Calculated properties

Task: estimate the vdW-DF3-opt2 result for the bismuth indium telluride Bi3InTe4 in R-3m.
Answer: volume per atom 33.5 Å3/atom